r²SCAN+rVV10 gives a (114)-oriented AgIn$_{3}$P$_{2}$Se$_{2}$ surface (space group P$\bar{4}$m2) (top layer AgIn$_{3}$P$_{2}$Se$_{2}$, then AgIn$_{3}$P$_{2}$Se$_{2}$) a surface energy of 0.64 J/m2.

DFT-r2SCAN predicts that a (100)-oriented pyrochlore Lu$_{2}$Ti$_{2}$O$_{7}$ surface (space group Fd$\bar{3}$m) (top layer a half layer of Lu$_{2}$Ti$_{2}$, then O) has a surface energy of 2.24 J/m2.

r²SCAN+rVV10 gives a (021)-oriented C$_{12}$H$_{10}$MgO$_{5}$S surface (space group C2/c) (top layer 2 H, then a half layer of H$_{2}$O$_{2}$ and C$_{2}$HO) a surface energy of 0.25 J/m2.

DFT-r2SCAN gives a (100)-oriented V$_{3}$Al$_{2}$C surface (space group P4$_{1}$32) (top layer a half layer of VC, then Al) a surface energy of 2.72 J/m2.

DFT-r2SCAN gives a (011)-oriented MnFe$_{2}$B$_{4}$ surface (space group Immm) (top layer a half layer of Mn, then B) a surface energy of 2.93 J/m2.

r²SCAN+rVV10 gives a (100)-oriented AgAuCl$_{4}$ surface (space group C2/c) (top layer Cl, then Cl and AgAu) a surface energy of 0.13 J/m2.

r²SCAN+rVV10 predicts that a (102)-oriented BiCuSe$_{2}$ surface (space group Pnma) (top layer Se, then 2 Cu) has a surface energy of 0.49 J/m2.

DFT-r2SCAN gives a (001)-oriented CaAl$_{4}$O$_{7}$ surface (space group C2/c) (top layer 2 O, then O) a surface energy of 1.33 J/m2.

DFT-r2SCAN gives a (010)-oriented Li$_{5}$NbO$_{5}$ surface (space group C2/m) (top layer Li$_{5}$NbO$_{5}$, then Li$_{5}$NbO$_{5}$) a surface energy of 0.69 J/m2.

DFT-r2SCAN gives the (100) surface of Rb2CrO4 (space group Pnma) (ending in Rb over O) a surface energy of 0.33 J/m2.

DFT-r2SCAN predicts that a (01$\bar{1}$)-oriented Y$_{4}$Zr$_{3}$O$_{12}$ surface (space group P$\bar{1}$) (top layer 2 O, then O) has a surface energy of 1.05 J/m2.

DFT-r2SCAN predicts that a (100)-oriented YAgS$_{2}$ surface (space group Pnma) (top layer S, then Y) has a surface energy of 0.57 J/m2.